We ran DFT-r2SCAN on tetragonal Zr₂Pd₂AlSb (space group I4̄2d) (remark: doubtful) and found that its electron effective mass is 0.62 electron masses.